DFT results

r2SCAN gives the (100) surface of MgHf3N4 [Pm-3m] (ending in Hf2N2 over MgHfN2 and, on the other side, ending in MgHfN2 over Hf2N2) an averaged surface energy E_surf of 1.61 J/m2 and a directionally averaged mean tensile surface stress f of 4.1 N/m.